Simulation summary

compound, symmetry, method, mass per unit volume [g/cc], signed distance to the hull of all other phases (positive above) [meV per atom], atomisation energy per atom [eV atom⁻¹], electronic DOS g(E_F) [per eV per atom]
Zr3Cu4Sn4, I-42m, r²SCAN, 7.16, 40, 4.45, 0.03